Simulation summary

At the GGA-PBEsol level, the neutral aluminum vacancy (VAl) (site 1 of 2) in β-AlF3 (24-site supercell, μ_F at the F-rich limit) shows a defect formation energy of 3.65 eV.

According to SevenNet-0 (machine-learned potential), the neutral zirconium vacancy (VZr) (4-fold site) in Zr3GeO8 (No. 121) (pure-element reservoirs, 24-atom supercell) has a defect formation energy of 15.79 eV.

At the vdW-DF-C09 level, a neutral molybdenum-on-tantalum antisite (MoTa) in MoTaSe2Te2 (No. 187) (pure-element reservoirs, 24-atom supercell) (remark: doubtful: it includes the strain energy of another functional's geometry) shows a defect formation energy of -0.08 eV.

According to DFT-LDA, the neutral nitrogen vacancy (VN) (site 7 of 16) in ordered Si2.25Ge0.75N4 (No. 1) (pure-element reservoirs, 28-atom supercell) has a defect formation energy of 5.03 eV.

According to PET-OMat-S (machine-learned potential), the neutral gallium vacancy (VGa) in Al3Ga2ScN6 (No. 12) (pure-element reservoirs, 36-atom supercell) has a defect formation energy of 4.30 eV.

At the DFT-LDA level, a neutral Si-on-Zn antisite in chalcopyrite ZnSiP2 (I-42d) (32-atom cell, from the pure elements) (remark: doubtful) shows a defect formation energy of 1.84 eV.

According to r2SCAN meta-GGA, the neutral gallium vacancy (VGa) (site 5 of 6) in ordered GaP0.5As0.5 (No. 156) (pure-element reservoirs, 36-atom supercell) (remark: doubtful: it includes the strain energy of another functional's geometry) has a defect formation energy of 4.69 eV.

At the GGA-PBE level, the neutral tellurium vacancy (VTe) (site 2 of 5) in a sheet of BiSb3SeTe5 (pure-element reservoirs, 20-atom supercell) (remark: doubtful: it includes the strain energy of another functional's geometry) shows a defect formation energy of 1.19 eV.